Calculated properties

r²SCAN on HSE06 geometries run on monoclinic HfO2, Al_Hf-Si_Hf associate, charge 0, spin 1/2, about C1 symmetry, nucleus: O with 1 Si at 1.66 Å and 2 Hf at 2.19 to 2.71 Å, 2.13 Å from the atom with the most spin (remark: a lower, rearranged state exists; in a test radical the isotropic part was over 25% off the all-electron value) finished: isotropic part of the ¹⁷O hyperfine tensor = -82.7 MHz, A_dip(¹⁷O) (A∥ = A_iso + 2A_dip) = -59.8 MHz
PBEsol on HSE06 geometries run on baddeleyite (ZrO2), Hf_Zr-N_O associate, charge 0, spin 1/2, on the O site with 3 Zr at a mean 2.09 Å, about C1 symmetry, nucleus: O with 3 Zr at 2.17 to 2.27 Å and 1 Hf at 2.24 Å, 2.96 Å from the atom with the most spin (remark: this charge is never the stable one) finished: isotropic part of the ¹⁷O hyperfine tensor = -3.83 MHz, A_dip(¹⁷O) (A∥ = A_iso + 2A_dip) = -2.78 MHz, ¹⁷O nuclear quadrupole coupling e²Qq/h = -0.88 MHz, Voronoi atomic spin population ρ = 0.018 electrons
r²SCAN on HSE06 geometries run on θ-Al2O3, Mg_Al-Si_Al associate, charge +1, spin 1/2, on the Al site with 4 O at a mean 1.77 Å and the Al site with 6 O at a mean 1.93 Å, about C1 symmetry, nucleus: O with 2 Al at 1.83 to 1.96 Å and 1 Mg at 2.12 Å, with the most spin (remark: HSE06, which gave the structure, may spread the hole too far; in a test radical the isotropic part was over 25% off the all-electron value) finished: isotropic part of the ¹⁷O hyperfine tensor = -71.0 MHz, A_dip(¹⁷O) (A∥ = A_iso + 2A_dip) = -89.3 MHz